DFT results

Formula; System; Theory; Bulk modulus K [GPa]
B1 ScAs; at 10 GPa; PET-OMAD-S (machine-learned potential); 128